Q: What does r2SCAN on HSE06 geometries give for Si on C's site next to vanadium (V, which isn't a vacancy) on Si's site in 4H-SiC [P63mc] (4H polytype, charge +2, spin 1/2, on the hexagonal site of C and the hexagonal site of Si, about Cs symmetry, nucleus: Si with 4 C at 1.86 to 1.93 Å and 1 V at 2.64 Å, 2.64 Å from the atom with the most spin) (remark: the isotropic part lacks core polarization)?
A: The isotropic part of the ²⁹Si hyperfine tensor is -6.61 MHz and the axial component b of the ²⁹Si hyperfine tensor (A∥ = a + 2b) is 0.39 MHz.

Task: estimate the hybrid DFT (HSE06) result for the Ga-Au pair (Ga_Si–Au_Si) in elemental silicon (Si) (charge -1, spin 1/2, about Cs symmetry, nucleus: Si with 4 Si at 2.36 Å, 3.83 Å from the atom with the most spin, mean of 2 alike) (remark: the isotropic part lacks core polarization).
Answer: isotropic part of the ²⁹Si hyperfine tensor -25.9 MHz and axial component b of the ²⁹Si hyperfine tensor (A∥ = a + 2b) -4.17 MHz

Task: estimate the r2SCAN on HSE06 geometries result for the Hf-Hf pair (Hf_Si–Hf_Si) in beta-trisilicon tetranitride (charge -1, spin 1/2, about C1 symmetry, nucleus: Si with 4 N at 1.64 to 1.74 Å, 3.1 Å from the atom with the most spin) (remark: the isotropic part lacks core polarization).
Answer: isotropic part of the ²⁹Si hyperfine tensor -63.9 MHz and axial component b of the ²⁹Si hyperfine tensor (A∥ = a + 2b) -3.23 MHz

Task: estimate the r2SCAN on HSE06 geometries result for Ag on Si's site in zinc-blende SiGe [F-43m] (an ordered alloy, charge -1, spin 1, about C3v symmetry, nucleus: Si with 4 Ge at 2.39 to 2.41 Å, 3.9 Å from the atom with the most spin, mean of 6 alike) (remark: the ground state is unsure; the isotropic part lacks core polarization).
Answer: isotropic part of the ²⁹Si hyperfine tensor -7.72 MHz and axial component b of the ²⁹Si hyperfine tensor (A∥ = a + 2b) -1.92 MHz